When orthorhombic C₂H₆N₄O₄PRb (Fdd2) is calculated with r²SCAN, the powder SHG coefficient is 0.82 pm/V, the largest second-harmonic generation d coefficient for all-parallel polarisations is 1.23 pm/V and the Miller's ratio is 0.220 pm/V.

When monoclinic Ag₃ZrF₇ (Cm) is calculated with r²SCAN, the powder SHG coefficient is 1.41 pm/V, the largest second-harmonic generation d coefficient for all-parallel polarisations is 3.02 pm/V and the Miller's ratio is 0.190 pm/V.

We ran r²SCAN on tetragonal Sc₂Zr₈O₁₉ (P-4m2) and found that its powder SHG coefficient is 0.69 pm/V, its largest second-harmonic generation d coefficient for all-parallel polarisations is 0.95 pm/V and its Miller's ratio is 0.011 pm/V.

We ran r²SCAN on orthorhombic CaZn₂Si₂O₇·H₂O (Aea2) and found that its powder SHG coefficient is 0.31 pm/V, its largest second-harmonic generation d coefficient for all-parallel polarisations is 0.47 pm/V and its Miller's ratio is 0.051 pm/V.